r2SCAN ΔSCF on r2SCAN+rVV10 geometries run on bare Cu₂O(111) surface, surface Cu atom (bonded to O, and to Cl of the adsorbate; 0.7 Å below the adsorbate-free surface's top heavy atom) beside reacted SiMe3Cl (split into C3H9Si (on Cu and O) and Cl (on Cu)), surface coverage 0.81 nm⁻² (remark: its lab check passed, but had no case like this; another termination may be more stable; the surface is metastable, as it has a lower form; includes a rearrangement of the slab; other products may be lower; less sure for a transition metal in a compound) finished: Cu 2p3/2 BE shift from the substrate signal = 0.27 eV, initial-state Cu 2p3/2 chemical shift referenced to the substrate signal = -0.03 eV, Cu 2p3/2 final-state shift vs. the substrate line = 0.30 eV